Computed values

Crystal & Space group & Functional & Remark & Ratio of bulk modulus to shear modulus & Longitudinal sound velocity v_L [km/s] & Transverse sound velocity [km/s] & Average sound velocity [km/s] & Characteristic Debye temperature Θ [K] & Minimum phonon thermal conductivity [W/m-K] \\
\hline
MgTi3Co4 & R-3m, no. 166 & r²SCAN & metallic, and in good metals electrons carry most of the heat & 1.59 & 6.49 & 3.79 & 4.21 & 530 & 1.4 \\
Hf2Fe3Ir & R-3m, no. 166 & r²SCAN & metallic, and in good metals electrons carry most of the heat & 1.89 & 4.84 & 2.70 & 3.01 & 361 & 0.93 \\